- a-InGaZnO (In:Ga:Zn = 3:1:1) with one O atom replaced by N, at an O site originally bonded to In at 2.12 Å, In at 2.24 Å, In at 2.34 Å, In at 2.37 Å: DD-PBE0 (remark: a learned potential made the glass; not checked against measurements, and a related check on crystals missed; one site in one model; includes a lasting rearrangement of the glass) (+1/-1) defect level below the bottom of the conduction band 0.69 eV, (+1/-1) defect level above the top of the valence band 2.28 eV
- transition state of the gas-phase reaction Hf(CH3O)3Cp + SiH(OSiH3)3 → Hf(Si(OSiH3)3)(CH3O)2Cp + CH3OH, singlet path; second reactant: a molecular model of a hydride; surface modeled: silica: ωB97X-D3(BJ) r(H–O) for the bond being formed 1.20 Å, Mayer bond order of the forming H-O bond 0.41
- Si(111) with a monolayer of F in on-top sites (one per top-layer Si), recoil ejection of SiF from the surface, kick along the outward normal to the group SiF as a whole, which has 3 Si-Si bonds to the surface and whose Si lies 1.61 Å below the highest atom, 1.15 nm² cell at 0 K, one trajectory after a recoil of 7.628 eV: r2SCAN molecular dynamics normal kinetic energy of SiF at 114.57 fs 0.96 eV
- indium gallium zinc oxide (InGaZnO4) [P2/m], zinc-on-indium antisite (Zn_In), Ga and Zn ordered in rows, charge -1, on the In site with 6 O at 2.15 to 2.21 Å, atom: In with 6 O at 2.16 to 2.24 Å, 3.2 Å from the defect: PBEsol ΔSCF on r2SCAN geometries (remark: such values missed their lab check, which had only other elements) In 3d binding energy shift with respect to the corresponding site in the pristine bulk -0.36 eV, In 3d XPS chemical shift vs. the mean of all indium sites in the defect-free crystal -0.34 eV
- antipolar Pbca ZrO2 co-doped with 12.5% La and 6.25% Ge on the cation sublattice and charge-compensated by 3.12% vacancies on the O sublattice, stress-free, one quasi-random Zr26La4Ge2O62 cell: r2SCAN+rVV10 (remark: not checked against measurements; the antipolar phase is strongly distorted) shortest cell edge in the pseudocubic setting 5.125 Å, intermediate axis length of the pseudocubic unit cell 5.164 Å, longest pseudocubic lattice constant 5.274 Å
- (Y, F)-codoped HfO2 in the antipolar Pbca structure (6.25% cation and 3.12% anion substitution, respectively), stress-free, one quasi-random Hf30Y2O62F2 cell: HSE06 on r2SCAN+rVV10 geometries (remark: not checked against measurements) energy difference from the polar Pca2_1 phase, E − E(Pca2_1) -10.6 meV per formula unit
- 2H-MoSe2 (P63/mmc) with As on 1% of the Se sites (3.2×10²⁰ cm⁻³), bulk layered crystal, periodic array of neutral dopants, at the undoped r2SCAN+rVV10 lattice, no spin-orbit coupling: TASK on r2SCAN+rVV10 geometries (remark: not checked against measurements) doping-induced valence band edge shift (aligned at the host cores) 0.046 eV, unfolded spectral weight of the valence band maximum 96 %, arsenic character of the valence band edge 1.7 %, doping-induced conduction band edge shift (aligned at the host cores) 0.013 eV, CBM spectral weight 99 %, projection of the CBM state onto As 0.1 %
- bond cleavage in CH2CCH2* yielding CH2CCH* + H* on ε-TaN(10-11) terminated by N atoms: harmonic transition-state theory on rev-vdW-DF2 (remark: this method missed its lab check on barriers) base-10 logarithm of the forward reaction rate constant in s⁻¹ at 200 °C 9.3, base-10 logarithm of the forward reaction rate constant in s⁻¹ at 300 °C 10.0, base-10 logarithm of the forward reaction rate constant in s⁻¹ at 400 °C 10.5, log10 of the reverse rate constant in s⁻¹ at 300 °C, per site at unit coverages 2.5, log10 γ at 300 °C, γ = reaction probability per gas-surface collision 0.0
- BaPtSi3 [I4mm], r2SCAN structure: r2SCAN + Boltzmann transport with a constant relaxation time (remark: this method missed its lab check on Hall coefficients for a constant mean free path) ordinary Hall effect (OHE) coefficient in a weak a-axis magnetic field at 295 K (negative for electrons) 2.09 ×10⁻¹⁰ m³/C, 295 K low-field ordinary Hall coefficient (B along c, electrons negative, holes positive) 4.94 ×10⁻¹⁰ m³/C, ordinary Hall coefficient R_0 in the weak-field limit at 295 K, averaged over directions (negative for electron-like carriers) 3.04 ×10⁻¹⁰ m³/C
- Σ75 (7-51)[11-2] symmetric tilt grain boundary in fcc Ag: PBEsol + Landauer transport (remark: the same calculation in r2SCAN missed its lab check; a lower structure may exist) specific resistance 0.0734 fΩ m², mean electron reflectance 6.17 %, ballistic Landauer conductance per unit area 0.8407 ×10¹⁵ S/m²
- YPdTl [P-62m], r2SCAN structure: HSE06 hybrid DFT Sharvin conductance per unit area through the (0001) plane 0.525 ×10¹⁵ S/m², Sharvin conductance per unit area through the (10-10) plane 0.239 ×10¹⁵ S/m², Sharvin conductance per unit area through the (11-20) plane 0.240 ×10¹⁵ S/m², Sharvin conductance per unit area through the (10-11) plane 0.503 ×10¹⁵ S/m²
- Br atom transfer from adsorbed SiHBr to the Si-terminated (112) surface of tetragonal WSi2, leaving SiH*: rev-vdW-DF2 (remark: this method missed its lab check; the surface itself rearranges) activation energy from the adsorbed reactant 0.13 eV
- gas-phase dissociative ionization e⁻ + ZrF3(NMe2) → ZrF2(NMe2) + F⁺ + 2 e⁻: PBE0-D3(BJ)//ωB97X-D3(BJ) (remark: not checked against measurements) thermochemical onset at 0 K 23.93 eV
- gas-phase abstraction Ni(EtCp)2 + H → Ni(cyclo[C(CH2CH2)CHCHCHCH])(EtCp) + H2: ωB97X-D3(BJ) (remark: spin-contaminated) entropy of activation at 298 K and 1 bar (doublet pathway, from separated reactants) -102.7 J/(mol K), ZPE contribution to ΔH‡ relative to the separated reactants on the doublet surface -6.9 kJ/mol
- clean W(110), inhibitor layer of butanal (bound by butanal → C4H7O* + ½ H2), 1.48 nm² cell: r2SCAN+rVV10 (remark: this method missed its lab check on layers' densities and losses) reaction energy per additional molecule on increasing the coverage from 4 to 4.7 nm⁻² -0.26 eV
- amorphous Al2O3 with 7.2 F per nm², band of the Al-F stretch of F bonded to Al (the lower in wavenumber of 2 such; 2 modes per cell), 1.1 nm² cell: DFT (PBEsol) (remark: not checked against measurements; one small patch, and a learned potential made the glass) absolute IR intensity A per cell (E-field perpendicular to the surface) 40 km/mol